In7As3Sb4 (C2/m), Si substituting for In (next to 1 As and 5 Sb), 1 in 21; HSE06 hybrid DFT; substitution energy: 0.63 eV
Ni₃Mg (C2/m), Cd_Mg (20-fold site), 1 out of 9; SevenNet-l3i5 (machine-learned potential); substitution energy: 0.77 eV